DFT results

## gas-phase DI channel e⁻ + HfCl₃(OAc) → 2e⁻ + HfCl₂(OAc)⁺ + Cl
r2SCAN-D4//ωB97X-D3(BJ) results
remark: not checked against measurements
reaction threshold energy from thermochemistry at 0 K: 11.54 eV

## the gas-phase ion-pair formation e⁻ + SiH3Cl → SiH3⁺ + Cl⁻ + e⁻
B2GP-PLYP-D3(BJ)//ωB97X-D3(BJ) results
remark: not checked against measurements
reaction threshold energy from thermochemistry at 0 K: 9.08 eV

## gas-phase dissociative electron attachment e⁻ + MoCp2F2 → MoCpF2 + Cp⁻
PBE0-D3(BJ)//ωB97X-D3(BJ) results
remark: not checked against measurements; a ground state's spin is unsure
reaction threshold energy from thermochemistry at 0 K: 0.66 eV

## the gas-phase dissociative electron attachment e⁻ + HNO → NH + O⁻
ωB97M-V//ωB97X-D3(BJ) results
remark: not checked against measurements
reaction threshold energy from thermochemistry at 0 K: 3.62 eV

## e + Al(CF₃)₂ → CF₃ + Al(CF₃)+ + 2e (dissociative ionization, gas phase)
B2GP-PLYP-D3(BJ)//ωB97X-D3(BJ) results
remark: not checked against measurements
reaction threshold energy from thermochemistry at 0 K: 10.21 eV

## gas-phase dissociative ionization e⁻ + Ru(acac)2(CO)2 → Ru(acac)2(CO) + CO⁺ + 2 e⁻, acac: acetylacetonato
ωB97M-V//ωB97X-D3(BJ) results
remark: not checked against measurements
reaction threshold energy from thermochemistry at 0 K: 15.81 eV

## F-loss channel forming CFCCF⁻ in DEA to gaseous C₃F₃, parent molecule: trifluoropropargyl radical
CCSD(T)//ωB97X-D3(BJ) results
remark: not checked against measurements
reaction threshold energy from thermochemistry at 0 K: 2.91 eV

## the gas-phase ion-pair formation e⁻ + Al(vinyl)3 → Al(vinyl)2⁺ + C2H3⁻ + e⁻
B2GP-PLYP-D3(BJ)//ωB97X-D3(BJ) results
remark: not checked against measurements
reaction threshold energy from thermochemistry at 0 K: 9.54 eV